Compound, Space group, Case, Method, Remark, Result
Ti4CaSrSn2O12, #139, -, SevenNet-0 (machine-learned potential), -, ΔHf -2.70 eV per atom
HBr, #107, -, r2SCAN+D3(BJ), -, E − E(Cmc21) 33.42 meV per atom
ZnMg3O4, #12, -3.6% biaxial strain in the (001) plane, rigid-ion Morse (force field), -, energy relative to the unstrained structure 29.35 meV per atom; mean in-plane stress (negative in compression) -14.80 GPa
ZnSiO3, Cm, +1% biaxial strain in the (001) plane, PBEsol, -, energy relative to the unstrained structure 1.572 meV per atom; mean in-plane stress (negative in compression) 2.829 GPa
VTaNb4C2N4, #8, +2% uniaxial strain along [100], PBEsol, -, N(E) within ~0.4 eV of EF 0.479 states/eV per atom; energy relative to the unstrained structure 5.654 meV per atom; uniaxial tensile stress (negative in compression) 8.660 GPa
Mn2S3, R-3c, -, AM05, -, net magnetization 0.00 μB/atom
Sc2InN3, #164, -, PBE, -, volume per atom 11.9 Å³/atom
ReMo3S8, #44, at 3 GPa, PBE+D3(BJ), -, volume per atom 16.3 Å³/atom
Zn2Cd2S3Se, #156, +3.6% uniaxial strain along [1-100], HSE06@PBE, -, computed band-gap energy 1.55 eV
Cd5S2SeTe2, #160, -, rSCAN, doubtful: it includes the strain energy of another functional's geometry, ΔHf -0.64 eV per atom
Co2RuMnSi2, #164, -, PET-OMat-S (machine-learned potential), -, volume per atom 11.7 Å³/atom
TaSnS2, P63/mmc, -, revTPSS, -, N(E) within ~0.2 eV of EF 0.287 states/eV per atom